First-principles data

[DFT (PBEsol)] HfNb2WSi2 [Fmm2, #42]: Debye temperature derived from elastic moduli = 423.0 K
[DFT (r2SCAN)] CdSc2In [C2/m, #12]: Debye temperature derived from elastic moduli = 282.2 K
[PET-MAD-S 1.6 (machine-learned potential)] Cu3AuInSb [R3m, #160]: Debye temperature derived from elastic moduli = 162.8 K
[DFT (r2SCAN)] La4PtNi3 [Pmm2, #25]: Debye temperature derived from elastic moduli = 160.6 K
[DFT (PBEsol)] Zr2Ta2MoC5 [Imm2, #44]: Debye temperature derived from elastic moduli = 650.9 K
[MACE-MPA-0 (machine-learned potential)] Ru2Cu3Al5 [C2/m, #12]: Debye temperature derived from elastic moduli = 450.3 K
[MACE-MPA-0 (machine-learned potential)] Sc4TaP5 [Immm, #71]: Debye temperature derived from elastic moduli = 525.2 K
[DFT (PBEsol)] La2Hf2O5Se2 [I4/mmm, #139]: Debye temperature derived from elastic moduli = 344.7 K
[DFT (r2SCAN)] Cs2AlH3F2 [Amm2]: Debye temperature derived from elastic moduli = 250.7 K
[BEEF-vdW] Ta2AuAl [P4/mmm, #123]: Debye temperature derived from elastic moduli = 291.2 K
[hybrid DFT (HSE06)] ordered Mg0.5Cd0.5S [P-4m2, #115]: Debye temperature derived from elastic moduli = 277.1 K
[PET-MAD-S 1.6 (machine-learned potential)] SnGeSe2Te2 [P1, #1]: Debye temperature derived from elastic moduli = 146.7 K